{"compound": "monoclinic MoReS4", "space_group": "C2/m", "system": "ultrathin sheet, 2-layer-thick film", "method": "r2SCAN+rVV10", "work function [eV]": 4.56}
{"compound": "PdCd3", "system": "(111) film, about 7 Å thick, with Ag for the outermost Cd", "method": "PBEsol", "mean distance to the nearest neighbour [Å]": 2.800, "height between the outermost atoms [Å]": 4.597, "distance from a replaced site to the nearest atom of the rest of the film [Å]": 2.850}
{"compound": "hexagonal TiNiSi", "space_group": "P-62m", "method": "WC", "density of states within about 0.4 eV of the Fermi level [states/eV per atom]": 0.605}
{"compound": "triclinic SbI3Cl3F5", "space_group": "P1", "method": "PBE0", "calculated band gap [eV]": 3.42}